First-principles data

When 3C-AlN is calculated with DFT (LDA) (remark: doubtful: it includes the strain energy of another functional's geometry), the energy relative to the wurtzite structure is 22.77 meV/atom.
We ran DFT-PBEsol on rock-salt VC [Fm-3m] (at 15 GPa) and found that its density of states within about 0.2 eV of the Fermi level is 0.509 states/eV per atom and its mean Fermi velocity is 5.044 10⁵ m/s.